tetragonal Al2PSb (P-4m2)
functional: RPA@r2SCAN
E_mix (ref. AlP and AlSb, both F-43m): 74.03 meV per atom